DFT results

Ag6CS in P-6m2 was studied in SevenNet-l3i5 (machine-learned potential), where its lowest q = 0 optical phonon frequency ν_opt (minus sign if imaginary) equals -136.2 cm⁻¹.
Within GFN1-xTB (tight binding), InGa6As7 in R3m is found to have a V/N of 24 A^3/atom.
Within DFT-PBE, CdZn3S4 in R3m is found to have a V/N of 22 A^3/atom.
Al3NAs2 in P3m1 was studied in revPBE (remark: doubtful: it includes the strain energy of another functional's geometry), where its E_f equals -0.4 eV per atom.